Simulation summary

According to r²SCAN, monoclinic AgSeO2F [P2_1/m, no. 11] (with the lattice vectors of NaSeO2F) has a directional harmonic mean hole mass ⟨1/m_h*⟩⁻¹ of 3.207 m₀.
At the HSE06 level, MgAl2O4 [R3m] (remark: doubtful) shows a directional harmonic mean hole mass ⟨1/m_h*⟩⁻¹ of 2.091 m₀.
At the PBEsol level, monoclinic NaCuMnSe2 [Cm, no. 8] (+0.8% (001) biaxial strain) (remark: doubtful) shows a directional harmonic mean hole mass ⟨1/m_h*⟩⁻¹ of 0.348 m₀.
At the N12 level, orthorhombic Cs3KRb2O6 [Imm2, no. 44] (+2.4% (001) biaxial strain) shows a directional harmonic mean hole mass ⟨1/m_h*⟩⁻¹ of 2.765 m₀.
At the r²SCAN level, PbAgTeF [P4/nmm] (remark: doubtful) shows a directional harmonic mean hole mass ⟨1/m_h*⟩⁻¹ of 0.697 m₀.
According to r²SCAN, tetragonal HgCoC4N4Se4 [I-4, no. 82] (-1.6% (001) biaxial strain) (remark: doubtful: it relaxed to a cell whose proportions differ from the given one's by over 8%) has a directional harmonic mean hole mass ⟨1/m_h*⟩⁻¹ of 2.281 m₀, a largest single-site spin moment (m_max) of 2.475 μ_B, an energy relative to the unstrained structure of 0.620 meV/atom and an average in-plane stress (tensile positive) of -0.280 GPa.
At the r²SCAN level, trigonal Al4NPAs2 [P3m1, no. 156] (remark: doubtful: the gap is so narrow that the bands may be inverted) shows a directional harmonic mean hole mass ⟨1/m_h*⟩⁻¹ of 0.351 m₀.
At the WC level, orthorhombic ordered Sn0.5Si0.5O2 [Cmmm, no. 65] shows a directional harmonic mean hole mass ⟨1/m_h*⟩⁻¹ of 1.349 m₀.
At the HSE06+D3(BJ) level, triclinic C10H6Cl2N2S2 [P-1, no. 2] (remark: doubtful) shows a directional harmonic mean hole mass ⟨1/m_h*⟩⁻¹ of 5.435 m₀.
According to SG4, monoclinic POF [P2_1, no. 4] (remark: doubtful) has a directional harmonic mean hole mass ⟨1/m_h*⟩⁻¹ of 1.231 m₀.
At the MS1 level, alpha-PbO2-type GeO2 [Pbcn] (remark: doubtful) shows a directional harmonic mean hole mass ⟨1/m_h*⟩⁻¹ of 0.876 m₀.
At the PBEsol level, monoclinic KAgCdS2 [P2/c, no. 13] shows a directional harmonic mean hole mass ⟨1/m_h*⟩⁻¹ of 0.956 m₀.
At the HSE06 level, monoclinic CsTlIn2Cl4 [P2/m, no. 10] (with the lattice vectors of RbTlIn2Cl4) (remark: doubtful) shows a directional harmonic mean hole mass ⟨1/m_h*⟩⁻¹ of 1.184 m₀.
According to r²SCAN, rhombohedral Na5AgAs2 [R-3m, no. 166] has a directional harmonic mean hole mass ⟨1/m_h*⟩⁻¹ of 0.555 m₀.
According to PBEsol, orthorhombic PbZnSe2 [Pmc2_1, no. 26] has a directional harmonic mean hole mass ⟨1/m_h*⟩⁻¹ of 0.519 m₀ and a median optical transition energy of 3.968 eV.
At the PBEsol+D3(BJ) level, trigonal In4Al2P3As3 [P3m1, no. 156] shows a directional harmonic mean hole mass ⟨1/m_h*⟩⁻¹ of 0.117 m₀.